Calculated properties

With r²SCAN+rVV10, we obtain for the band of the antisymmetric deformation of CH3 bonded to Al and Ru (2 modes per cell) at the reacting site after the step AlMe3 → AlMe2* + Me* on Ru(0001) (clean) (computational cell 1.0 nm² in area) (remark: such values missed their lab check in r2SCAN+rVV10; the product may have lower forms) an intensity-weighted harmonic frequency ΣI_iω_i/ΣI_i of 1407 cm^-1 and an ω$_{harm}$ (D in place of H) of 1019 cm^-1.
With DFT-HSE06, we obtain for the B$_{\mathrm{Te}}$ defect in BiSbTe$_{3}$ (space group P2/m, no. 10) (ordered alloy, site 2n, 1 × Sb + 2 × Bi at ⟨d⟩ = 3.04 Å) (remark: an unsure finite-size correction; spin-orbit coupling matters here, and is left out; a charge may not be stable; this method missed its lab check) an ε(−1/−3) − E$_{v}$ of 0.55 eV and an E$_{c}$ − ε(−1/−3) of 0.09 eV.
With PBEsol ΔSCF on r²SCAN+rVV10 geometries, we obtain for a surface Ge atom (bonded to 3 Si, and to B of the adsorbate; 0.4 Å below the adsorbate-free surface's top heavy atom) beside reacted BF3 (split into BF2 (on Ge) and F (on Si)) on clean Si$_{0.5}$Ge$_{0.5}$(100)-p(2×2) with buckled dimers (coverage 0.82 × 10¹⁴ cm⁻²) (remark: its lab check passed, but had no case like this; one random arrangement of the alloy; a 3p hole stands in for the 3d one; other products may be lower) a Ge 3d5/2 core ionization energy (relative to the vacuum level of the surface with no adsorbate, calibrated using one experimental peak) of 34.05 eV and an E$_{B}$(Ge 3d5/2) − E$_{B}$(substrate Ge 3d5/2) of 0.13 eV.
Calculations on polar orthorhombic (Pca21) HfO$_{2}$ with Sc on 6.25% of the cation sites and compensating vacancies on 1.56% of the O sites ((111) layer, +1% biaxial strain, one quasi-random Hf$_{30}$Sc$_{2}$O$_{63}$ structure, lowest polarization-inversion path found with no constraint on the path, 32 formula units) with HSE06 on r²SCAN+rVV10 geometries yield a calculated band gap E$_{g}$ (at the transition state) of 5.38 eV.
Calculations on diffusion of Zn-site Sn via Zn vacancies in zinc-blende ZnS (path: the lowest for long-range travel, charge 0) with DFT-r2SCAN (remark: a rival form or path lies close; not checked against measurements) yield a lowest principal value of the migration dipole tensor, P$_{saddle}$ − ⟨P$_{ground}$⟩ with the ground state averaged over its orientations (positive when it dilates the lattice) of -1.3 eV, an intermediate principal component of the activation elastic dipole, saddle point minus orientation-averaged ground state (positive if it expands the crystal) of 3.1 eV and a highest principal value of the activation elastic dipole tensor (saddle point minus orientation-averaged ground state, positive for expansion) of 4.7 eV.
Calculations on the Na$_{\mathrm{Be}}$ defect in wurtzite BeO with DD-RSH-CAM (remark: a lower state may be missing; this method missed its lab check on levels) yield a photoluminescence linewidth at 300 K for recombination of a conduction-band electron with the defect in charge state 0 of 1.00 eV.
Calculations on O vacancy with added N near the amorphous La$_{2}$O$_{3}$/amorphous SiO$_{2}$ interface (in the amorphous La$_{2}$O$_{3}$, 1.8 Å away from interface 1) with TASK (remark: one site in one model; a metastable level in HSE06; the passivant doesn't stay bonded at the defect; includes a wider rearrangement of the stack; an unsure charge correction; its depth differs with its charge; the same calculation in HSE06 missed its lab check) yield a thermodynamic transition level ε(+4/+3) relative to the valence band maximum of amorphous La$_{2}$O$_{3}$ of 1.76 eV.
Calculations on the two-HF pathway for Si–N cleavage of the silicon nitride model cluster Si(NH$_{2}$)F$_{2}$-N(SiH$_{3}$)$_{2}$ in water (3 additional explicit water molecules, 1 M preassociated etchant, associative pathway) with r²SCAN-D4/SMD//B3LYP-D4 (remark: this method missed its lab check; the change with temperature is unreliable; rough, as its top isn't a saddle; ωB97M-V's Si-N barriers are far below those from measured etch rates) yield a log10 of the Eyring rate constant per bond (s⁻¹) at 80 °C and 1 M preassociated etchant of 6.5.